First-principles data

formula	method	remark	electron barrier height [eV]	hole barrier height [eV]
Hf3Al3C5(0001)/silver gallium sulfide (101)	r2SCAN+rVV10 with HSE06 band edges	this method failed a lab check: a barrier's change between two metals on one substrate	0.735	1.54